Within DFT-r2SCAN, the Sr-Mg-Ag compound SrMg10Ag2 (space group No. 69) is found to have an interband part of Im ε(ω) at a photon energy of 0.5 eV of 142, an interband part of Im ε(ω) at a photon energy of 0.75 eV of 61, an interband part of Im ε(ω) at a photon energy of 1 eV of 35, an interband part of Im ε(ω) at a photon energy of 1.25 eV of 27, an interband part of Im ε(ω) at a photon energy of 1.5 eV of 22 and an interband part of Im ε(ω) at a photon energy of 2 eV of 13.

Within DFT-r2SCAN, the Ti-Mo-Co-Ni compound Ti2MoCo6Ni3 (space group No. 160) is found to have a Ti 3d partial density of states at the Fermi level per eV per Ti atom of 0.18, a Mo 4d partial density of states at the Fermi level per eV per Mo atom of 0.38, a Co 3d partial density of states at the Fermi level per eV per Co atom of 0.53 and a Ni 3d partial density of states at the Fermi level per eV per Ni atom of 0.44.

Within DFT-r2SCAN, CeAc4N5 (space group I4) is found to have a distance between the nearest cerium and nitrogen atoms of 2.29 Å and a distance between the nearest actinium and nitrogen atoms of 2.59 Å.

Within DFT-r2SCAN, MgRuGe2 (space group Cmcm) is found to have a distance between the nearest ruthenium and germanium atoms of 2.54 Å and a distance between the nearest magnesium and ruthenium atoms of 2.69 Å.

Within DFT-r2SCAN, Sc2Co5SnSi2 (scandium cobalt tin silicide) (space group No. 127) is found to have a mean Bader charge on scandium atoms of 1.60 e, a mean Bader charge on cobalt atoms of -0.69 e, a mean Bader charge on tin atoms of 0.12 e and a mean Bader charge on silicon atoms of 0.06 e.

K2CuF8 (potassium copper fluoride) (space group No. 12) was studied in DFT-r2SCAN, where its net magnetization equals 0.09 μB per atom.

mullite-type Bi2Ga2Al2O9 was studied in DFT-r2SCAN, where its Bi-site V_zz equals -51.1 ×10²¹ V/m², its EFG asymmetry (Bi) equals 0.15, its unsigned quadrupole coupling constant (QCC) of Bi equals 521 MHz, its highest ν_NQR(Bi) equals 86.7 MHz, its Ga-site V_zz equals 3.87 ×10²¹ V/m² and its EFG asymmetry (Ga) equals 0.47.

Pd12CuSn3 (space group P4/mmm) was studied in DFT-r2SCAN, where its formation enthalpy equals -0.37 eV/atom.

YbOs2 (space group P63/mmc) was studied in DFT-r2SCAN, where its stiffness coefficient c11 equals 297 GPa, its stiffness coefficient c12 equals 195 GPa, its stiffness coefficient c13 equals 181 GPa, its stiffness coefficient c33 equals 255 GPa and its stiffness coefficient c44 equals 58.2 GPa.

Within DFT-r2SCAN, Ni6GeSi (space group P4/mmm) is found to have an interband part of Im ε(ω) at a photon energy of 0.5 eV of 56, an interband part of Im ε(ω) at a photon energy of 0.75 eV of 41, an interband part of Im ε(ω) at a photon energy of 1 eV of 38, an interband part of Im ε(ω) at a photon energy of 1.25 eV of 35, an interband part of Im ε(ω) at a photon energy of 1.5 eV of 29 and an interband part of Im ε(ω) at a photon energy of 2 eV of 17.

Within r²SCAN shifted to the HSE06 gap, Tl2Zn(H2P2O7)2·2H2O (space group P-1) is found to have a principal refractive index at 589 nm (34° from a) of 1.65, a refractive index at 589 nm in a direction 27° from the b axis of 1.65 and a refractive index (589 nm, 24° from c) of 1.68.

Within r²SCAN+rVV10, Sc5Sb4Te (space group Immm) is found to have a Sc 3d partial density of states at the Fermi level per eV per Sc atom of 0.41, a Sb 5s partial density of states at the Fermi level per eV per Sb atom of 0.002, a Sb 5p partial density of states at the Fermi level per eV per Sb atom of 0.063, a Te 5s partial density of states at the Fermi level per eV per Te atom of 0.002 and a Te 5p partial density of states at the Fermi level per eV per Te atom of 0.042.

Within DFT-r2SCAN, Ba2PdGe (barium palladium germanide) (space group No. 38) is found to have a CIELAB lightness of 71, a CIELAB a* (+ red, − green) of -1, a yellowness (b*) of 0.00 and a C*_ab of 1.

Within DFT-r2SCAN, Ca3LaB24 (calcium lanthanum boride) (space group No. 65) is found to have a luminous transmittance T_lum for a 10 nm thin film of 71 %, a width of the hyperbolic frequency range of 0.00 eV and a mean ε2 over 800–2500 nm (interband only, no Drude term) of 1.4.

Ta3Fe (space group P21/m) was studied in DFT-r2SCAN, where its Ta 5d partial density of states at the Fermi level per eV per Ta atom equals 0.47 and its Fe 3d partial density of states at the Fermi level per eV per Fe atom equals 0.64.

Within DFT-r2SCAN, ZnTi5N6 (zinc titanium nitride) (space group No. 12) is found to have a position of the reflectivity dip of 520 nm and a reflectance at the local minimum of the reflection spectrum of 20 %.